*CH3C(C)CHC(C)CH2 + *O → *CH3C(C)CHC(C)CH + *OH on Ru(0001)
functional: rev-vdW-DF2
r(C···H) of the scissile bond in the transition structure: 1.56 angstrom
H–O distance in the transition state, forming bond: 1.17 angstrom
rigid-slab imaginary frequency at the first-order saddle point, given as a positive number: 1293 cm^-1
net Bader charge of the adsorbate at the transition state: -1.85 e
ΔZPE‡ (forward): -0.16 eV

c-[CCCH2CHCHCCHCH]* + O* → c-[CCCHCHCCHCHCH]* + OH* on Rh(111)
functional: rev-vdW-DF2
r(C···H) of the scissile bond in the transition structure: 1.40 angstrom
H–O distance in the transition state, forming bond: 1.27 angstrom
rigid-slab imaginary frequency at the first-order saddle point, given as a positive number: 1530 cm^-1
net Bader charge of the adsorbate at the transition state: -1.06 e
ΔZPE‡ (forward): -0.15 eV